Simulation summary

1. Al16Pd7Ti6 in Fm-3m, No. 225: r2SCAN electric field gradient (EFG) Vzz at titanium nuclei 1.65 ×10²¹ V/m², EFG asymmetry (Ti) 0.00, Ti quadrupolar coupling constant CQ (absolute value) 9.83 MHz, highest NQR transition frequency for Ti 2.11 MHz
2. Er2Te4SO14 in P-1: r2SCAN electric field gradient (EFG) Vzz at sulfur nuclei -1.36 ×10²¹ V/m², EFG asymmetry (S) 0.48, S quadrupolar coupling constant CQ (absolute value) 2.28 MHz, highest NQR transition frequency for S 1.18 MHz
3. AgCuSb2Sr in I-4m2, No. 119: r2SCAN+rVV10 electric field gradient (EFG) Vzz at strontium nuclei 0.52 ×10²¹ V/m², EFG asymmetry (Sr) 0.00, Sr quadrupolar coupling constant CQ (absolute value) 3.85 MHz, highest NQR transition frequency for Sr 0.642 MHz, electric field gradient (EFG) Vzz at copper nuclei -0.55 ×10²¹ V/m², EFG asymmetry (Cu) 0.00
4. As4Cu2LaSc in P4mm, No. 99: r2SCAN electric field gradient (EFG) Vzz at lanthanum nuclei -0.01 ×10²¹ V/m², electric field gradient (EFG) Vzz at scandium nuclei -0.04 ×10²¹ V/m², electric field gradient (EFG) Vzz at copper nuclei -1.02 ×10²¹ V/m², EFG asymmetry (Cu) 0.84, Cu quadrupolar coupling constant CQ (absolute value) 5.44 MHz, highest NQR transition frequency for Cu 3.02 MHz
5. BaF6Ge in R-3m, No. 166: r2SCAN electric field gradient (EFG) Vzz at barium nuclei 10.1 ×10²¹ V/m², EFG asymmetry (Ba) 0.00, Ba quadrupolar coupling constant CQ (absolute value) 57.7 MHz, highest NQR transition frequency for Ba 28.8 MHz, electric field gradient (EFG) Vzz at germanium nuclei -1.01 ×10²¹ V/m², EFG asymmetry (Ge) 0.00
6. AgAuTe2 in Immm: r2SCAN+rVV10 electric field gradient (EFG) Vzz at silver nuclei 7.55 ×10²¹ V/m², EFG asymmetry (Ag) 0.60, electric field gradient (EFG) Vzz at tellurium nuclei -24.2 ×10²¹ V/m², EFG asymmetry (Te) 0.02
7. BaCaHg2F8 in I-4m2: r2SCAN electric field gradient (EFG) Vzz at barium nuclei -1.13 ×10²¹ V/m², EFG asymmetry (Ba) 0.00, Ba quadrupolar coupling constant CQ (absolute value) 6.46 MHz, highest NQR transition frequency for Ba 3.23 MHz, electric field gradient (EFG) Vzz at calcium nuclei 0.82 ×10²¹ V/m², EFG asymmetry (Ca) 0.00
8. GaAl3Sb4 in P-43m: r2SCAN+rVV10 electric field gradient (EFG) Vzz at gallium nuclei 0.00 ×10²¹ V/m², electric field gradient (EFG) Vzz at aluminum nuclei 0.00 ×10²¹ V/m², electric field gradient (EFG) Vzz at antimony nuclei 6.49 ×10²¹ V/m², EFG asymmetry (Sb) 0.00, Sb quadrupolar coupling constant CQ (absolute value) 85.1 MHz, highest NQR transition frequency for Sb 25.5 MHz